Computed values

DD-r2SCAN run on m-hafnia, Mo_Hf, most favourable atomic arrangement for each defect charge (remark: the supercell may bias an open shell's anisotropy; not checked against measurements) finished: ∂E^f/∂ε_biax, (001) plane, tensile ε > 0, q = +1, E_F = VBM = 123 meV/%, ∂E_form/∂ε for [100] uniaxial loading with free lateral relaxation, tensile strain positive, charge +1, Fermi energy at the VBM = 71 meV/%